{"compound": "In3Pt2", "space_group": "P-3m1", "system": "r2SCAN-relaxed structure", "method": "r2SCAN+SOC", "ballistic conductance per area (across the (0001) plane) [×10¹⁵ S/m²]": 0.283, "ballistic conductance per area (across the (10-10) plane) [×10¹⁵ S/m²]": 0.431, "ballistic conductance per area (across the (11-20) plane) [×10¹⁵ S/m²]": 0.426, "ballistic conductance per area (across the (10-11) plane) [×10¹⁵ S/m²]": 0.395}
{"compound": "GaPdLi2", "space_group": "F-43m", "system": "r2SCAN-relaxed structure", "method": "LAK", "ballistic conductance per area (across the (001) plane) [×10¹⁵ S/m²]": 0.943, "ballistic conductance per area (across the (110) plane) [×10¹⁵ S/m²]": 0.897, "ballistic conductance per area (across the (111) plane) [×10¹⁵ S/m²]": 0.915}
{"compound": "Pd2Ca2Ge", "space_group": "Fdd2", "system": "r2SCAN cell and atomic positions, with b > a > c", "method": "DFT (r2SCAN)", "ballistic conductance per area (across the (001) plane) [×10¹⁵ S/m²]": 0.0769, "ballistic conductance per area (across the (100) plane) [×10¹⁵ S/m²]": 0.142, "ballistic conductance per area (across the (010) plane) [×10¹⁵ S/m²]": 0.162, "ballistic conductance per area (across the (110) plane) [×10¹⁵ S/m²]": 0.153, "ballistic conductance per area (across the (101) plane) [×10¹⁵ S/m²]": 0.0967, "ballistic conductance per area (across the (011) plane) [×10¹⁵ S/m²]": 0.0926}
{"compound": "Ga3Re", "space_group": "P4_2/mnm", "system": "r2SCAN-relaxed structure", "method": "DFT (PBEsol)", "ballistic conductance per area (across the (001) plane) [×10¹⁵ S/m²]": 0.226, "ballistic conductance per area (across the (100) plane) [×10¹⁵ S/m²]": 0.243, "ballistic conductance per area (across the (110) plane) [×10¹⁵ S/m²]": 0.232, "ballistic conductance per area (across the (101) plane) [×10¹⁵ S/m²]": 0.241, "ballistic conductance per area (across the (111) plane) [×10¹⁵ S/m²]": 0.242}
{"compound": "PbSr", "space_group": "Cmcm", "system": "r2SCAN cell and atomic positions, with b > a > c", "method": "hybrid DFT (HSE06)", "ballistic conductance per area (across the (001) plane) [×10¹⁵ S/m²]": 0.233, "ballistic conductance per area (across the (100) plane) [×10¹⁵ S/m²]": 0.195, "ballistic conductance per area (across the (010) plane) [×10¹⁵ S/m²]": 0.139, "ballistic conductance per area (across the (110) plane) [×10¹⁵ S/m²]": 0.195, "ballistic conductance per area (across the (101) plane) [×10¹⁵ S/m²]": 0.226, "ballistic conductance per area (across the (011) plane) [×10¹⁵ S/m²]": 0.223}
{"compound": "PdBaSi", "space_group": "P2_13", "system": "r2SCAN-relaxed structure", "method": "DFT (r2SCAN)", "ballistic conductance per area (across the (001) plane) [×10¹⁵ S/m²]": 0.158, "ballistic conductance per area (across the (110) plane) [×10¹⁵ S/m²]": 0.164, "ballistic conductance per area (across the (111) plane) [×10¹⁵ S/m²]": 0.166}
{"compound": "Al2CoY", "space_group": "Cmcm", "system": "r²SCAN geometry, a < c < b setting", "method": "r2SCAN+SOC", "ballistic conductance per area (across the (001) plane) [×10¹⁵ S/m²]": 0.524, "ballistic conductance per area (across the (100) plane) [×10¹⁵ S/m²]": 0.632, "ballistic conductance per area (across the (010) plane) [×10¹⁵ S/m²]": 0.393, "ballistic conductance per area (across the (110) plane) [×10¹⁵ S/m²]": 0.613, "ballistic conductance per area (across the (101) plane) [×10¹⁵ S/m²]": 0.619, "ballistic conductance per area (across the (011) plane) [×10¹⁵ S/m²]": 0.513}
{"compound": "AlPt2", "space_group": "Pmma", "system": "r2SCAN-optimized geometry with lattice parameters b < c < a", "method": "r2SCAN+SOC", "ballistic conductance per area (across the (001) plane) [×10¹⁵ S/m²]": 0.103, "ballistic conductance per area (across the (100) plane) [×10¹⁵ S/m²]": 0.120, "ballistic conductance per area (across the (010) plane) [×10¹⁵ S/m²]": 0.139, "ballistic conductance per area (across the (110) plane) [×10¹⁵ S/m²]": 0.140, "ballistic conductance per area (across the (101) plane) [×10¹⁵ S/m²]": 0.109, "ballistic conductance per area (across the (011) plane) [×10¹⁵ S/m²]": 0.133}
{"compound": "hcp Ca", "space_group": "P63/mmc", "method": "TASK", "remark": "not checked against measurements", "ballistic conductance per area (across the (0001) plane) [×10¹⁵ S/m²]": 0.539, "ballistic conductance per area (across the (10-10) plane) [×10¹⁵ S/m²]": 0.544, "ballistic conductance per area (across the (11-20) plane) [×10¹⁵ S/m²]": 0.544, "ballistic conductance per area (across the (10-11) plane) [×10¹⁵ S/m²]": 0.552, "ballistic conductance per area (mean over all planes) [×10¹⁵ S/m²]": 0.544}
{"compound": "Cd11Ba", "space_group": "I4_1/amd", "system": "r2SCAN-relaxed structure", "method": "LAK", "ballistic conductance per area (across the (001) plane) [×10¹⁵ S/m²]": 0.213, "ballistic conductance per area (across the (100) plane) [×10¹⁵ S/m²]": 0.252, "ballistic conductance per area (across the (110) plane) [×10¹⁵ S/m²]": 0.244, "ballistic conductance per area (across the (101) plane) [×10¹⁵ S/m²]": 0.233, "ballistic conductance per area (across the (111) plane) [×10¹⁵ S/m²]": 0.241}
{"compound": "SnPtY", "space_group": "Pnma", "system": "DFT-r2SCAN optimised structure, b0 < a0 < c0", "method": "DFT (r2SCAN)", "ballistic conductance per area (across the (001) plane) [×10¹⁵ S/m²]": 0.326, "ballistic conductance per area (across the (100) plane) [×10¹⁵ S/m²]": 0.336, "ballistic conductance per area (across the (010) plane) [×10¹⁵ S/m²]": 0.516, "ballistic conductance per area (across the (110) plane) [×10¹⁵ S/m²]": 0.465, "ballistic conductance per area (across the (101) plane) [×10¹⁵ S/m²]": 0.333, "ballistic conductance per area (across the (011) plane) [×10¹⁵ S/m²]": 0.485}
{"compound": "1T-titanium(IV) telluride", "space_group": "P-3m1", "system": "r2SCAN-relaxed structure", "method": "hybrid DFT (HSE06)", "remark": "without dispersion, so weakly bound layers or chains may lie too far apart; the lattice has imaginary phonons at 295 K in one or more functionals", "ballistic conductance per area (across the (0001) plane) [×10¹⁵ S/m²]": 0.0506, "ballistic conductance per area (across the (10-10) plane) [×10¹⁵ S/m²]": 0.182, "ballistic conductance per area (across the (11-20) plane) [×10¹⁵ S/m²]": 0.185, "ballistic conductance per area (across the (10-11) plane) [×10¹⁵ S/m²]": 0.168}